Simulation summary

When Hf<sub>2</sub>SnS<sub>4</sub>Se<sub>2</sub> [P-3m1] (shear strain of +1.8% between the [0001] and [1-100] directions) is calculated with HSE06+D3, the average nearest-neighbor distance is 2.585 Å, the d<sub>min</sub>(Hf–first shell) is 2.546 Å and the d<sub>max</sub> from Hf to its first coordination shell is 2.548 Å.